DFT results

formula; space group; case; method; remark; result
monoclinic tantalum ditelluride; C2/m, #12; -; rev-vdW-DF2; -; density of states N(E) averaged over approximately EF ± 0.2 eV 0.379 states/eV per atom
NiFeMn; P3m1, #156; uniaxial strain ∥ [0001]: -0.75%; PBEsol; -; "density of states N(E) averaged over approximately EF ± 0.2 eV 1.259 states/eV per atom; mean Fermi velocity ⟨vF⟩ 2.822 10⁵ m/s; energy relative to the unstrained structure 1.021 meV/atom; uniaxial stress σ (positive in tension) -3.917 GPa"
VZr2; P-6m2, #187; in the unit cell of Ti2V; PBE; -; "density of states N(E) averaged over approximately EF ± 0.2 eV 1.085 states/eV per atom; mean Fermi velocity ⟨vF⟩ 3.108 10⁵ m/s"
TaTi; Cmmm, #65; -; revTPSS; -; "density of states N(E) averaged over approximately EF ± 0.2 eV 1.633 states/eV per atom; mean Fermi velocity ⟨vF⟩ 3.808 10⁵ m/s"
NiNaSe2; C2/c, #15; -1% biaxial strain parallel to (001); PBE; -; "density of states N(E) averaged over approximately EF ± 0.2 eV 0.736 states/eV per atom; energy relative to the unstrained structure 0.732 meV/atom; avg. in-plane stress (+ = tension) -0.570 GPa"
Cu2VSc; P4/mmm, #123; -; PBE; -; "density of states N(E) averaged over approximately EF ± 0.2 eV 0.951 states/eV per atom; mean Fermi velocity ⟨vF⟩ 2.629 10⁵ m/s; degree of spin polarisation around EF 16.48 %; largest single-site spin moment (m_max) 1.199 Bohr magnetons"
PdPt3GeSi3; Pm, #6; -; PBE; -; density of states N(E) averaged over approximately EF ± 0.2 eV 0.265 states/eV per atom
A15 IrTi3; -; -; LDA; -; density of states N(E) averaged over approximately EF ± 0.2 eV 1.325 states/eV per atom
Co7Rh; C2/m, #12; uniaxial strain ∥ [001]: -2%; PBEsol; -; "density of states N(E) averaged over approximately EF ± 0.2 eV 1.231 states/eV per atom; degree of spin polarisation around EF -58.06 %; largest single-site spin moment (m_max) 1.724 Bohr magnetons; energy relative to the unstrained structure 4.290 meV/atom; uniaxial stress σ (positive in tension) -6.211 GPa"
Na2Cl3; R-3c, #167; -; PBE+D3; -; density of states N(E) averaged over approximately EF ± 0.2 eV 0.763 states/eV per atom
Au2CoSn; Fm-3m; -; rSCAN; -; "density of states N(E) averaged over approximately EF ± 0.2 eV 0.513 states/eV per atom; mean Fermi velocity ⟨vF⟩ 5.116 10⁵ m/s; degree of spin polarisation around EF -51.09 %; largest single-site spin moment (m_max) 2.058 Bohr magnetons"
Fe3MnB4; Pm, #6; -; r2SCAN; -; "density of states N(E) averaged over approximately EF ± 0.2 eV 0.528 states/eV per atom; degree of spin polarisation around EF -19.20 %; largest single-site spin moment (m_max) 2.427 Bohr magnetons"
alpha-zirconium monosilicide; Pnma, #62; -2.4% biaxial strain parallel to (001); r2SCAN; -; "density of states N(E) averaged over approximately EF ± 0.2 eV 0.253 states/eV per atom; energy relative to the unstrained structure 21.95 meV/atom; avg. in-plane stress (+ = tension) -8.614 GPa"
copper gallium oxide; P3m1, #156; -; LDA; -; "density of states N(E) averaged over approximately EF ± 0.2 eV 0.392 states/eV per atom; mean Fermi velocity ⟨vF⟩ 1.325 10⁵ m/s; largest single-site spin moment (m_max) 0.000 Bohr magnetons"
barium iron niobate; P4/mmm, #123; +1.5% biaxial strain parallel to (001); LDA+U; not the ground state; "density of states N(E) averaged over approximately EF ± 0.2 eV 0.048 states/eV per atom; degree of spin polarisation around EF 47.98 %; largest single-site spin moment (m_max) 4.234 Bohr magnetons; energy relative to the unstrained structure 6.005 meV/atom; avg. in-plane stress (+ = tension) 5.022 GPa"
Mo2Ta3C5; Immm, #71; +2% biaxial strain parallel to (100); r²SCAN+SOC; -; density of states N(E) averaged over approximately EF ± 0.2 eV 0.441 states/eV per atom
AlRhCu; Pmmm, #47; -; PBEsol; -; "density of states N(E) averaged over approximately EF ± 0.2 eV 0.381 states/eV per atom; mean Fermi velocity ⟨vF⟩ 7.079 10⁵ m/s"
Cu2AgCo; C2/m, #12; +1% biaxial strain parallel to (001); PBEsol; -; "density of states N(E) averaged over approximately EF ± 0.2 eV 0.939 states/eV per atom; mean Fermi velocity ⟨vF⟩ 2.783 10⁵ m/s; degree of spin polarisation around EF -63.83 %; largest single-site spin moment (m_max) 1.588 Bohr magnetons"
L12 Zn3Ti; -; -; r2SCAN; -; "density of states N(E) averaged over approximately EF ± 0.2 eV 0.748 states/eV per atom; mean Fermi velocity ⟨vF⟩ 3.746 10⁵ m/s; Voigt–Reuss–Hill shear modulus 46.21 GPa; Young's modulus E in the Hill approximation 122.0 GPa; second-order elastic constant C11 136.9 GPa; second-order elastic constant C12 101.0 GPa"
SnHfS2Te2; P3m1, #156; +0.5% biaxial strain parallel to (0001); optB88-vdW; -; density of states N(E) averaged over approximately EF ± 0.2 eV 0.260 states/eV per atom
SnAuCu2; F-43m, #216; -; PBE; -; "density of states N(E) averaged over approximately EF ± 0.2 eV 0.247 states/eV per atom; mean Fermi velocity ⟨vF⟩ 10.27 10⁵ m/s"
NbHfO4; P-4m2, #115; +2% biaxial strain parallel to (001), zero out-of-plane strain; rev-vdW-DF2; doubtful: the average over energy may be far from the value at the Fermi level itself, and can even change the other way; density of states N(E) averaged over approximately EF ± 0.2 eV 0.652 states/eV per atom
TaCo; P-6m2; -; PBEsol; -; "density of states N(E) averaged over approximately EF ± 0.2 eV 1.349 states/eV per atom; mean Fermi velocity ⟨vF⟩ 2.792 10⁵ m/s; degree of spin polarisation around EF -19.90 %; largest single-site spin moment (m_max) 0.765 Bohr magnetons"
Ni2RuGe6; P-3m1, #164; -; PBEsol; doubtful; density of states N(E) averaged over approximately EF ± 0.2 eV 0.411 states/eV per atom